{"compound": "ZrPtZn", "space_group": "Cmcm", "method": "r2SCAN", "reflectance (450 nm) [%]": 45, "reflectance (550 nm) [%]": 49, "reflectance (633 nm) [%]": 54, "reflectance (650 nm) [%]": 54}
{"compound": "ZrLaGe", "space_group": "I4/mmm", "method": "r2SCAN", "reflectance (450 nm) [%]": 42, "reflectance (550 nm) [%]": 45, "reflectance (633 nm) [%]": 48, "reflectance (650 nm) [%]": 48}
{"compound": "Ru2YSb2", "space_group": "I4/mmm", "method": "r2SCAN", "reflectance (450 nm) [%]": 38, "reflectance (550 nm) [%]": 44, "reflectance (633 nm) [%]": 45, "reflectance (650 nm) [%]": 45}
{"compound": "Sc4GeC2Sb", "space_group": "P-6m2", "method": "r2SCAN", "reflectance (450 nm) [%]": 47, "reflectance (550 nm) [%]": 53, "reflectance (633 nm) [%]": 57, "reflectance (650 nm) [%]": 57}
{"compound": "2H-VTe2", "space_group": "P63/mmc", "method": "r2SCAN+rVV10", "reflectance (450 nm) [%]": 43, "reflectance (550 nm) [%]": 40, "reflectance (633 nm) [%]": 41, "reflectance (650 nm) [%]": 41}
{"compound": "CaCu8Zn4", "space_group": "I4/mmm", "method": "r2SCAN", "reflectance (450 nm) [%]": 64, "reflectance (550 nm) [%]": 73, "reflectance (633 nm) [%]": 79, "reflectance (650 nm) [%]": 80}
{"compound": "Cu5Pd5Sr2", "space_group": "Pmmm", "method": "r2SCAN", "reflectance (450 nm) [%]": 48, "reflectance (550 nm) [%]": 50, "reflectance (633 nm) [%]": 55, "reflectance (650 nm) [%]": 56}
{"compound": "Au3Pd3Ca2", "space_group": "Pmmm", "method": "r2SCAN", "reflectance (450 nm) [%]": 49, "reflectance (550 nm) [%]": 49, "reflectance (633 nm) [%]": 57, "reflectance (650 nm) [%]": 59}
{"compound": "Mg3HfNi8", "space_group": "R3m", "method": "r2SCAN", "reflectance (450 nm) [%]": 50, "reflectance (550 nm) [%]": 59, "reflectance (633 nm) [%]": 64, "reflectance (650 nm) [%]": 64}
{"compound": "Ga2InPd9", "space_group": "P4/mmm", "method": "r2SCAN", "reflectance (450 nm) [%]": 60, "reflectance (550 nm) [%]": 67, "reflectance (633 nm) [%]": 66, "reflectance (650 nm) [%]": 65}
{"compound": "CuRhSrSi2", "space_group": "I-4m2", "method": "r2SCAN", "reflectance (450 nm) [%]": 33, "reflectance (550 nm) [%]": 34, "reflectance (633 nm) [%]": 57, "reflectance (650 nm) [%]": 61}
{"compound": "Au4Pt2Ca", "space_group": "I4/mmm", "method": "r2SCAN", "reflectance (450 nm) [%]": 47, "reflectance (550 nm) [%]": 51, "reflectance (633 nm) [%]": 60, "reflectance (650 nm) [%]": 61}
{"compound": "YCrIn5", "space_group": "P4/mmm", "method": "r2SCAN", "reflectance (450 nm) [%]": 63, "reflectance (550 nm) [%]": 62, "reflectance (633 nm) [%]": 63, "reflectance (650 nm) [%]": 63}
{"compound": "Pd9Sc2Y", "space_group": "P4/mmm", "method": "r2SCAN", "reflectance (450 nm) [%]": 66, "reflectance (550 nm) [%]": 57, "reflectance (633 nm) [%]": 50, "reflectance (650 nm) [%]": 48}
{"compound": "GaNiV2", "space_group": "Immm", "method": "r2SCAN", "reflectance (450 nm) [%]": 52, "reflectance (550 nm) [%]": 52, "reflectance (633 nm) [%]": 52, "reflectance (650 nm) [%]": 52}
{"compound": "Al2Ni7Ba3", "space_group": "R-3m", "method": "r2SCAN", "reflectance (450 nm) [%]": 50, "reflectance (550 nm) [%]": 51, "reflectance (633 nm) [%]": 57, "reflectance (650 nm) [%]": 58}
{"compound": "AuPt4", "space_group": "R-3m", "method": "r2SCAN", "reflectance (450 nm) [%]": 69, "reflectance (550 nm) [%]": 72, "reflectance (633 nm) [%]": 74, "reflectance (650 nm) [%]": 75}
{"compound": "Sn3AuSe4", "space_group": "I4/mmm", "method": "r2SCAN+rVV10", "reflectance (450 nm) [%]": 60, "reflectance (550 nm) [%]": 62, "reflectance (633 nm) [%]": 63, "reflectance (650 nm) [%]": 62}
{"compound": "PbK8Te6", "space_group": "I-42m", "method": "r2SCAN+rVV10", "reflectance (450 nm) [%]": 24, "reflectance (550 nm) [%]": 20, "reflectance (633 nm) [%]": 14, "reflectance (650 nm) [%]": 14}
{"compound": "lanthanum monoarsenide (LaAs)", "space_group": "Pm-3m", "method": "r2SCAN+rVV10", "reflectance (450 nm) [%]": 52, "reflectance (550 nm) [%]": 41, "reflectance (633 nm) [%]": 33, "reflectance (650 nm) [%]": 32}
{"compound": "Fe3Co3Ge2", "space_group": "Pmmm", "method": "r2SCAN", "reflectance (450 nm) [%]": 52, "reflectance (550 nm) [%]": 56, "reflectance (633 nm) [%]": 58, "reflectance (650 nm) [%]": 58}
{"compound": "Al2Y6N", "space_group": "Fm-3m", "method": "r2SCAN", "reflectance (450 nm) [%]": 54, "reflectance (550 nm) [%]": 50, "reflectance (633 nm) [%]": 59, "reflectance (650 nm) [%]": 58}
{"compound": "InBa2TeO6", "space_group": "Fm-3m", "method": "r2SCAN", "reflectance (450 nm) [%]": 6, "reflectance (550 nm) [%]": 6, "reflectance (633 nm) [%]": 7, "reflectance (650 nm) [%]": 8}
{"compound": "PtY2Si3", "space_group": "Fmmm", "method": "r2SCAN", "reflectance (450 nm) [%]": 47, "reflectance (550 nm) [%]": 48, "reflectance (633 nm) [%]": 47, "reflectance (650 nm) [%]": 46}
{"compound": "ZnCu3Y2", "space_group": "Fmmm", "method": "r2SCAN", "reflectance (450 nm) [%]": 44, "reflectance (550 nm) [%]": 75, "reflectance (633 nm) [%]": 79, "reflectance (650 nm) [%]": 79}
{"compound": "Ir4ScSr", "space_group": "F-43m", "method": "r2SCAN", "reflectance (450 nm) [%]": 74, "reflectance (550 nm) [%]": 72, "reflectance (633 nm) [%]": 70, "reflectance (650 nm) [%]": 70}
{"compound": "Co", "space_group": "Im-3m", "method": "r2SCAN", "reflectance (450 nm) [%]": 55, "reflectance (550 nm) [%]": 44, "reflectance (633 nm) [%]": 41, "reflectance (650 nm) [%]": 54}
{"compound": "Rh2Mg4Y", "space_group": "P4_2/mnm", "method": "r2SCAN", "reflectance (450 nm) [%]": 59, "reflectance (550 nm) [%]": 61, "reflectance (633 nm) [%]": 65, "reflectance (650 nm) [%]": 65}
{"compound": "AlNiGe", "space_group": "P4/nmm", "method": "r2SCAN", "reflectance (450 nm) [%]": 40, "reflectance (550 nm) [%]": 47, "reflectance (633 nm) [%]": 43, "reflectance (650 nm) [%]": 42}
{"compound": "GaRuY2", "space_group": "P4/mmm", "method": "r2SCAN", "reflectance (450 nm) [%]": 48, "reflectance (550 nm) [%]": 47, "reflectance (633 nm) [%]": 48, "reflectance (650 nm) [%]": 48}
{"compound": "La2PdPt4Si3", "space_group": "P-4m2", "method": "r2SCAN", "reflectance (450 nm) [%]": 45, "reflectance (550 nm) [%]": 50, "reflectance (633 nm) [%]": 49, "reflectance (650 nm) [%]": 49}
{"compound": "Ni2NbSn", "space_group": "P63/mmc", "method": "r2SCAN", "reflectance (450 nm) [%]": 55, "reflectance (550 nm) [%]": 55, "reflectance (633 nm) [%]": 56, "reflectance (650 nm) [%]": 56}